Compound  Space group  Functional  Calculated band gap [eV]
LaPd2SnAs  P4/nmm  HSE  0.0
Cs2Mg3AcF12  R-3m  HSE  0.0
NaNi2AtO6  R3  r2SCAN+U  0.7
AgMn2InTe4  I-42m  HSE  2.1
FeIrP  F-43m  HSE  0.0
NaRhP2O7  P21  HSE  3.5
La6BiAs3P2  C2/m  HSE  0.0
BaIr6Ga12  R-3m  r²SCAN  0.0